{"compound": "Cs2TiBr6 (caesium titanium bromide)", "space_group": "Fm-3m", "method": "SCAN", "average volume per atom [Å³/atom]": 34.5}